DFT results

At the GGA-PBEsol level, orthorhombic Cl3CsLi2 in Immm (remark: without LO-TO splitting) shows a highest optical phonon frequency at Γ of 359 cm^-1.